Computed values

bare W(110) surface, reaction Mo(NtBu)2(NMe2)2 → Mo(NtBu)(NMe2)2* + NtBu* (Mo(NtBu)2(NMe2)2 = bis(tert-butylimido)bis(dimethylamido)molybdenum) at a full inhibitor layer of bis(dimethylamino)dimethylsilane (bound by SiMe2(NMe2)2 → SiC4H12N* + C2H6N*; 1.3 per nm²), at a gas pressure of 10 Pa, in a 1.48 nm² simulation cell | transition-state theory on r2SCAN+rVV10 (remark: not checked against measurements; from a constrained structure, not a true saddle; the inhibitors move aside, over an unknown barrier; with estimated vibrations) | log10(ν / s⁻¹) of the reaction out of the adsorbed state at 250 °C 9.2 | log k (base 10, k in s⁻¹) for the surface reaction from the adsorbed state at 250 °C -34.7
NaCl-type GaN with Sc substituting 45.8% of the cations, stress-free, Ga26Sc22N48 SQS supercell, one configuration | HSE06 on r2SCAN+rVV10 geometries (remark: the same calculation in r2SCAN+rVV10 missed its lab check) | energy relative to the wurtzite phase 241.8 meV per formula unit
Sn single atom on pristine 1H-phase WS2 monolayer, free-standing | HSE06+rVV10 on r2SCAN+rVV10 geometries (remark: the same calculation in r2SCAN+rVV10 missed its lab check) | adsorption energy at the most stable site, relative to the isolated atom (positive = bound) 0.99 eV | energy at the penetration transition state, referenced to the free atom 5.90 eV
α-SiO2(0001) (quartz) with 9.7 geminal Si–OH groups per nm², C atom (in C8H26N4Sn; bonded to 3 H and N; one of 8 alike) of reacted Sn(NMe2)4 (turned into C8H26N4Sn (with H2 from the slab, on O)), coverage 0.70 × 10¹⁴ cm⁻² | HSE06 ΔSCF on r2SCAN+rVV10 geometries (remark: not checked against measurements; other products may be lower) | C 1s core-level shift relative to C bonded to 3 H and N in gas-phase Sn(NMe2)4 0.68 eV
N occupying the oxygen site in amorphous 4:1:1 In-Ga-Zn oxide, EF − E_CBM = 0, vs. ½N2 and ½O2 | DFT-HSE06 (remark: a learned potential made the glass; not checked against measurements, and a related check on crystals missed; a single hole may be bound too weakly) | standard deviation of the defect formation energy across sites (q = 0) 0.20 eV
H-terminated 4H-SiC(0001) (one H per surface Si) | r2SCAN ΔSCF on r2SCAN+rVV10 geometries | Si 2p3/2 core ionization energy at an interior site around 4 Å deep (from the vacuum level, calibrated to one experimental peak) 105.63 eV | C 1s core ionization energy at an interior site around 4 Å deep (from the vacuum level, calibrated to one experimental peak) 287.96 eV
Si, defect pair of a substitutional In impurity and interstitial Fe (In_{Si}–Fe_{i}), charge 0, spin 3/2, about C2v symmetry, nucleus: Si with 4 Si at 2.34 to 2.41 Å and 1 Fe at 2.78 Å, 2.78 Å from the atom with the most spin, mean of 4 alike | DFT-HSE06 (remark: the isotropic part lacks core polarization) | ²⁹Si Fermi contact term -5.21 MHz | axial spin-dipolar term b of the ²⁹Si A-tensor (A∥ = a_iso + 2b) 0.46 MHz
AlN, Al-site Re (Re_{Al}), defect conc. 1E20/cm3, q = +2, 2 unpaired e⁻, excl. free-carrier scattering | r2SCAN + T-matrix and Boltzmann transport (remark: this method missed its lab check on dopants that give free carriers; the defect's scattering is probably a little low; leaves out scattering by the defect's spin or reorientation) | mean defect scattering rate of 2 THz phonons 23 ns⁻¹ | mean defect scattering rate of 3 THz phonons 190 ns⁻¹ | mean defect scattering rate of 4 THz phonons 360 ns⁻¹ | mean defect scattering rate of 6 THz phonons 84 ns⁻¹ | mean defect scattering rate of 8 THz phonons 100 ns⁻¹ | mean defect scattering rate of 12 THz phonons 130 ns⁻¹
(001)-oriented polar orthorhombic Hf0.5Zr0.5O2 (space group Pca2_1) between short-circuited (110)-oriented molybdenum electrodes, 8-cation-plane ordered alloy film, ε_biaxial = -2%, Mo (bcc) strained to match, abrupt contacts, single-domain state, P vs. cubic fluorite | RPBE on r2SCAN+rVV10 geometries (remark: the same calculation in r2SCAN+rVV10 missed its lab check; includes any change in the interface's bonding) | n-type Schottky barrier for P away from the electrode relative to P toward it -0.07 eV
InGaZnO4 in the amorphous state, O atom (bonded to 1 In and 2 Zn; 3.79 Å from the defect) at interstitial H (charge +1; as a hydroxyl; nearest metals In at 2.5 Å, Ga at 2.5 Å, Zn at 2.5 Å, In at 2.5 Å and In at 3.0 Å) | DFT-r2SCAN (remark: such values missed their lab check; a learned potential made the glass) | ¹⁷O quadrupolar coupling constant C_Q 5.87 MHz | quadrupolar asymmetry parameter ηQ 0.65
Ruddlesden-Popper Sr3Ti2O7 with 2 La for Sr and 2 Na for Sr in 2 formula units, lowest arrangement found, stress-free, space group Cc | DD-PBE0 on r2SCAN+rVV10 geometries (remark: not checked against measurements) | theoretical electronic band gap 4.08 eV
non-crystalline In–Ga–Zn oxide with [In]:[Ga]:[Zn] = 1:2:1, In atom (bonded to 5 O; 2.64 Å from the defect) at interstitial H (charge -1; as a hydroxyl; nearest metals Ga at 2.3 Å, Zn at 2.3 Å, In at 2.6 Å, Ga at 2.8 Å and Ga at 3.0 Å) | HSE06 on r2SCAN geometries (remark: such values missed their lab check, which had only other elements; a learned potential made the glass; it may ionize in a larger cell; metals trap two of the electrons, and in HSE06 such forms are almost never as stable as charge +1) | C_Q(¹¹⁵In) 339 MHz
rearranged hydroxylated (OH-terminated) hexagonal La2O3(0001) surface at an adsorbed HF coverage of 5.0 nm⁻², reaction HF(g) → HF(surface, split or whole), cell area 1.20 nm² | r2SCAN+rVV10 (remark: not checked against measurements; a rebuilt layer, which a real surface needn't reach) | coverage-averaged reaction energy, 0 → this coverage -2.15 eV | average reaction energy from 3.3 per nm² to this coverage -2.19 eV
reaction Ru(EtCp)2* + O* → Ru(EtCp)* + cyclo[C(CH2CH3)(O)CHCHCHCH]* on Ru(10-15) | harmonic transition-state theory on optB88-vdW//rev-vdW-DF2 (remark: the same calculation in rev-vdW-DF2 missed its lab check on barriers; a much lower path may exist; only an estimate, as no saddle converged) | common logarithm of the rate constant of the forward reaction in s⁻¹ per site, at 200 °C and unit coverages -2.7 | common logarithm of the rate constant of the forward reaction in s⁻¹ per site, at 300 °C and unit coverages -0.2 | common logarithm of the rate constant of the forward reaction in s⁻¹ per site, at 400 °C and unit coverages 1.6 | log10 of the reverse rate constant in s⁻¹ at 300 °C, per site at unit coverages -6.8
cubic AlNi in Pm-3m, (112)[-1-11] shear loading, all other σij = 0 | DFT-r2SCAN | true shear stress τ at γ = 42% 8.34 GPa | true shear stress τ at γ = 45.5% 8.35 GPa | true shear stress τ at γ = 49% 8.24 GPa | true shear stress τ at γ = 52.5% 8.08 GPa
a free-standing (-101) film of 8 cation layers cut from monoclinic (P21/c) ZrO2, with 3 NH3 taken up on each face per 35 Å² cell | r2SCAN+rVV10 (remark: not checked against measurements; some molecules are loosely bound and turn easily; sensitive to the arrangement of H) | effective CN in cation plane 7, counted from the surface of higher vacuum energy 6.8 | effective CN in cation plane 8, counted from the surface of higher vacuum energy 6.4
P21/c-phase ZrO2 with 6.25% of cation sites Al, 6.25% of cation sites Gd and 3.12% of O sites vacant to compensate charge, stress-free, Zr28Al2Gd2O62 SQS supercell, one configuration | DFT (LDA) (remark: not checked against measurements; a more distorted form of the stress-free polar phase is lower) | energy relative to the polar orthorhombic Pca2_1 phase -39.6 meV per formula unit
a-Al2O3 with an OH site density of 7.2 sites/nm², tricarbonyl(trimethylenemethane)ruthenium adsorbed on a full inhibitor layer of ethanol (bound by EtOH + OH* → C2H5O* + H2O; 5.4 per nm²), less one molecule per cell,, supercell area of 1.11 nm² | r2SCAN+rVV10 (remark: one patch of a glass that a learned potential made; the slab has a lower form) | minimum O(molecule)–Al(surface) distance 2.31 Å | height of the precursor Ru atom above the topmost heavy atom of the undisturbed layer 1.2 Å | net Bader charge on the adsorbed molecule -0.02 e
electron-impact cracking of TaF5(NH3) gas to TaF4(NH3)⁺ + F + 2e⁻ | PBE0-D3(BJ)//ωB97X-D3(BJ) (remark: not checked against measurements) | thermodynamic threshold (T = 0 K) 12.59 eV
an isolated pair of neutral Sr and Mo atoms, lowest electronic state found, head-on collision, by centre-of-mass energy | scalar-relativistic LDA (remark: not checked against measurements) | minimum interatomic separation R_min in a collision at 1 eV 2.001 Å | minimum interatomic separation R_min in a collision at 3 eV 1.840 Å | minimum interatomic separation R_min in a collision at 10 eV 1.635 Å | minimum interatomic separation R_min in a collision at 30 eV 1.417 Å | minimum interatomic separation R_min in a collision at 100 eV 1.147 Å | minimum interatomic separation R_min in a collision at 300 eV 0.905 Å
reaction RuCl2(CO)3(g) + 3 [Al(CH3)2Cl]2(g) → RuAl2(s) + 4 Al(CH3)Cl2(g) + 3 CO(g) + 8 CH3(g) | r2SCAN+rVV10//rev-vdW-DF2 (remark: this method missed its lab check, putting depositions too far uphill) | electronic energy of reaction 15.70 eV | reaction free energy at 200 °C with each gas at 1 bar 6.95 eV | reaction free energy at 300 °C with each gas at 1 bar 5.35 eV | reaction free energy at 400 °C with each gas at 1 bar 3.78 eV
hydroxylated (-111) face of monoclinic-phase HfO2 bearing 2.3 terminal and 2.3 bridging OH groups per square nanometer, surface O atom (bonded to 3 Hf, and to Zn of the adsorbate; 1.6 Å below the adsorbate-free surface's top heavy atom) beside intact adsorbed ZnEt2, coverage 0.76 × 10¹⁴ cm⁻² | PBEsol ΔSCF on r2SCAN+rVV10 geometries (remark: its lab check passed, but had no case like this) | BE(O 1s) relative to E_vac of the surface prior to adsorption (single-line experimental calibration) 535.10 eV | ΔBE(O 1s) vs. the substrate peak -0.25 eV
non-crystalline In–Ga–Zn oxide with [In]:[Ga]:[Zn] = 5:1:3, O atom (of a hydroxyl; neighbours Ga at 1.92 Å (which has 4 O), Zn at 2.04 Å (4 O), In at 2.47 Å (6 O); H at 1.002 Å; 1.0 Å from the defect) at interstitial H (charge +1; as a hydroxyl; nearest metals Zn at 2.2 Å, Ga at 2.4 Å, In at 2.5 Å, In at 2.8 Å and In at 2.9 Å) | HSE06 ΔSCF on r2SCAN geometries (remark: a learned potential made the glass; without the cell's charged background, about 0.2 eV higher per unit of positive charge) | O 1s chemical shift in binding energy, referenced to the average of all O sites in the defect-free film 1.45 eV
gas-phase reaction SiF3(OEt) → SiF3(OH) + C2H4 | ωB97M-V//PBE0-D3(BJ) (remark: not checked against measurements) | enthalpy of activation, ΔH‡, at T = 298 K for one step 242.7 kJ/mol | one-step Gibbs energy of the transition state relative to the reactants at 298 K and 1 bar 241 kJ/mol | one-step Gibbs energy of the transition state relative to the reactants at 500 K and 1 bar 239 kJ/mol | one-step Gibbs energy of the transition state relative to the reactants at 700 K and 1 bar 238 kJ/mol